DFT results

formula; space group; system; theory; remark; N(E) within ~0.2 eV of EF [states/eV per atom]
GaInSe₃; P6₃/mmc; lattice parameters set to InGaS₃ values; WC; doubtful; 0.022